First-principles data

compound  functional  result
WC electrode on the HfO$_{2}$/SiO$_{2}$ bilayer (2.4 nm/0.7 nm) with 3 N at the O plane and 1 Sc at the cap plane  drift-diffusion with the PBEsol/HSE06 barrier  threshold voltage (Vt) 0.349 V
HfN–HfO$_{2}$–SiO$_{2}$ heterostructure with 2.1 nm of HfO$_{2}$, 0.6 nm of SiO$_{2}$ and an oxygen plane hosting 3 C  Ours   (PBE)  threshold voltage (Vt) 0.302 V; log₁₀ J$_{g}$ -4.68 A/cm²; gate effective work function 4.51 eV; interfacial work of separation 8.74 J m⁻²
NbN on 1.9 nm HfO2 and 0.7 nm SiO2, oxygen plane with 3 N, contact plane with 4 Ga  Ours   (LDA)  threshold voltage (Vt) -0.344 V; log₁₀ J$_{g}$ -1.56 A/cm²; gate effective work function 3.86 eV; interfacial work of separation 5.56 J m⁻²
MoC/HfO$_{2}$ (2.4 nm)/SiO$_{2}$ (0.7 nm) with 1 Al in the cap plane  VASP (PBE)  threshold voltage (Vt) -0.223 V; log₁₀ J$_{g}$ -4.04 A/cm²; channel carrier density n$_{s}$ 13.5 10¹²/cm²; gate effective work function 3.99 eV
TiC-gated stack of 1.8-nm-thick HfO$_{2}$ on 0.7-nm-thick SiO$_{2}$ whose oxygen layer contains 3 N and whose contact plane contains 3 Al and 1 Si  Ours   (PBE)  threshold voltage (Vt) 0.828 V; log₁₀ J$_{g}$ -8.43 A/cm²; gate effective work function 5.03 eV; interfacial work of separation 5.93 J m⁻²
TiN on 1.9 nm HfO2 and 0.7 nm SiO2, oxygen plane with 3 N, contact plane with 2 Al and 2 Ga  Ours   (r2SCAN)  threshold voltage (Vt) 0.382 V; channel carrier density n$_{s}$ 4.58 10¹²/cm²; gate effective work function 4.59 eV